First-principles data

DFT (PBEsol) gives KLiTa2O6 (space group R3) ((0001) in-plane biaxial strain of +0.75%) an energy relative to the unstrained cell of 0.488 meV/atom and a mean in-plane stress, positive in tension of 1.250 GPa.

DFT (PBE) gives a sheet of HfO2 (-1.2% biaxial strain in its plane) an energy relative to the unstrained cell of 6.123 meV/atom and a mean in-plane stress, positive in tension of -2.588 N/m.

DFT (PBE) predicts that Sc4InN5 (space group R-3m) ((0001) in-plane biaxial strain of +0.8%) has an energy relative to the unstrained cell of 1.970 meV/atom and a mean in-plane stress, positive in tension of 3.498 GPa.

PET-OMat-S+D3(BJ) (machine-learned potential) gives yttrium tantalate (space group P2_1) ((001) in-plane biaxial strain of +1%) an energy relative to the unstrained cell of 2.627 meV/atom and a mean in-plane stress, positive in tension of 3.482 GPa.

r2SCAN+rVV10 gives lead(II) oxide (space group Pmn2_1) (+1.5% (010) biaxial strain, out-of-plane dimension fixed) an energy relative to the unstrained cell of 1.660 meV/atom and a mean in-plane stress, positive in tension of 1.302 GPa.

DFT (PBEsol) gives Ge5SiN8 (space group R-3m) ((0001) in-plane biaxial strain of -1.6%) an energy relative to the unstrained cell of 10.18 meV/atom and a mean in-plane stress, positive in tension of -10.79 GPa.

DFT (LDA) predicts that GaAlAsBi (space group I2_12_12_1) (+2% (001) biaxial strain, out-of-plane dimension fixed) has an energy relative to the unstrained cell of 7.947 meV/atom and a mean in-plane stress, positive in tension of 2.359 GPa.

PET-OMat-S (machine-learned potential) gives Fe2CoPdNi4 (space group Pmmm) (uniaxial strain ∥ [010]: -2.25%) an energy relative to the unstrained cell of 2.795 meV/atom and a uniaxial stress, positive in tension of -3.350 GPa.

BLYP gives Sn2GeSiO8 (space group Pmmm) (strained +3% in shear between [010] and [100]) an energy relative to the unstrained cell of 3.338 meV/atom and a shear stress of 3.097 GPa.

DFT (LDA) gives MoSeTe (space group P6_3mc) (+1.6% (0001) biaxial strain, out-of-plane dimension fixed) an energy relative to the unstrained cell of 6.607 meV/atom and a mean in-plane stress, positive in tension of 3.083 GPa.

MACE-MPA-0 (machine-learned potential) gives Ga6N5P (space group Cm) ((001) in-plane biaxial strain of +3%) an energy relative to the unstrained cell of 14.66 meV/atom and a mean in-plane stress, positive in tension of 5.735 GPa.

PET-MAD-S 1.6 (machine-learned potential) predicts that Cd3TeO6 (space group P21/c) (-1% biaxial strain in the (001) plane) has an energy relative to the unstrained cell of 1.781 meV/atom and a mean in-plane stress, positive in tension of -2.253 GPa.

GFN1-xTB (tight binding) gives In6P5As (space group Cm) (+2% [001] uniaxial strain, lateral dimensions fixed) an energy relative to the unstrained cell of 3.295 meV/atom and a uniaxial stress, positive in tension of 1.961 GPa.

vdW-DF-cx predicts that gallium arsenide (uniaxial strain ∥ [111]: -1%) has an energy relative to the unstrained cell of 0.894 meV/atom and a uniaxial stress, positive in tension of -1.178 GPa.

CHGNet 0.3.0 (machine-learned potential) gives pyrite-type tin dioxide (space group Pa-3) ((111) in-plane biaxial strain of -2%) an energy relative to the unstrained cell of 9.417 meV/atom and a mean in-plane stress, positive in tension of -7.176 GPa.

DFT (r2SCAN) predicts that HfZrSe4 (space group P2_1/m) (uniaxial strain ∥ [100]: -1%) has an energy relative to the unstrained cell of 0.639 meV/atom and a uniaxial stress, positive in tension of -0.832 GPa.